DFT results

The recoil ejection of F from the surface of Si(100)-(2×1), with one OH and one H on each dimer, and every OH on the same side of the row, then modified (OH replaced by F: 0.8 per nm²) (kick along the outward normal to the F atom, which has 1 F-Si bond to the surface and lies 0.59 Å below the highest atom, 1.18 nm² cell at 0 K) was studied in r²SCAN (remark: this method missed its lab check on differences between elements' cohesive energies), where its unrelaxed binding energy of F (cost of removal as a neutral atom, all atoms fixed) equals 5.84 eV.